With DFT-r2SCAN, we obtain for Ni₃FePt₄ (P4/mmm, #123) a ΔE_f of -0.2 eV per atom.
With AM05, we obtain for Li₂CaGeSe₄ (I4̄2m, #121) a ΔE_f of -1.1 eV per atom.
With DFT-PBEsol, we obtain for In5Ga3As8 (C2/m) a ΔE_f of 0.0 eV per atom.
With DFT-r2SCAN, we obtain for U₂Nb (P6/mmm, #191) a ΔE_f of 0.0 eV per atom.